Calculated properties

TiO (space group P-62m), (10-11) surface by r2SCAN meta-GGA → WF 3.46 eV; vs measured: TiO (phase not stated): work function = 4.7 eV (photoemission spectroscopy)
D8m pentavanadium trisilicide, (1 0 1)-oriented surface by r2SCAN meta-GGA → WF 4.30 eV
PtZnSi (platinum zinc silicide) (space group F-43m, No. 216), (1 1 0)-oriented surface by r2SCAN meta-GGA → WF 4.73 eV
Y2PdAs2 (yttrium palladium arsenide) (space group P6_3/mmc, No. 194), (30-38)-oriented surface by r2SCAN meta-GGA → WF 3.79 eV
intermetallic Hf2Ti5 (space group R-3m, No. 166), (11-20)-oriented surface by DFT (PBEsol) → WF 4.31 eV
intermetallic Co3Cu5 (space group R-3m, No. 166), (01-18)-oriented surface by r2SCAN meta-GGA → WF 4.82 eV
HfTi5Cr6Ge6 (hafnium titanium chromium germanide) (space group P2_1/m, No. 11), (0 1 1)-oriented surface by r2SCAN meta-GGA → WF 4.18 eV
SmCoSi2 (samarium cobalt silicide) (space group Cmcm, No. 63), (1 0 1)-oriented surface, treated as non-magnetic by r2SCAN meta-GGA → WF 3.96 eV